Calculated properties

PBE+D3 run on (010) CaF₄Hg surface (Cmmm, #65), 11.1 Å film finished: surface formation energy = 0.6 J m-2
LDA run on CNV₂ (P4/mmm, #123) finished: E_f = -1.0 eV atom⁻¹